Calculated properties

- BaPtBi3 in Pmn21, (010) surface, 19.6 Å film: vdW-DF-C09 work function Φ 2.95 eV
- PdNb6Ta5(001) in Immm, 6.9 Å film: PBEsol work function Φ 4.72 eV